DFT results

According to HISS, Sr$_{2}$UCu$_{2}$S$_{5}$ in C2/m (under uniaxial strain of +3% in the [001] direction, other dimensions fixed) has a calculated energy band gap of 1.78 eV.

At the r2SCAN level, Ge$_{7}$Se$_{6}$Te in C2/m (at 3 GPa) shows a calculated energy band gap of 0.00 eV.

At the PBEsol level, Mn3Ga in P63/mmc (at 6 GPa) (remark: not the ground state) shows a calculated energy band gap of 0.00 eV. When Mn3Ga (tetragonal DO22, I4/mmm) at ambient pressure is measured, the band gap is 0 eV (a metal, no gap).

At the HSE06 level, ordered Mg$_{0.5}$Zn$_{0.5}$PbS$_{2}$ in I-4 (at 1 GPa) shows a calculated energy band gap of 2.08 eV.

According to LDA, C$_{18}$H$_{24}$N$_{2}$O$_{4}$ in P-1 (at 1 GPa) has a calculated energy band gap of 1.04 eV.

At the HSE06 level, Pb$_{2}$Sn$_{2}$HgS$_{5}$ in Cm (biaxially strained by +1.5% in the (001) plane, cell otherwise fixed) shows a calculated energy band gap of 1.04 eV.

According to WC, Pt$_{2}$Au$_{3}$ in R-3m (at 4 GPa) has a calculated energy band gap of 0.00 eV.

According to optB88-vdW, rocksalt TiC (-0.5% uniaxial strain parallel to [110]) has a calculated energy band gap of 0.00 eV.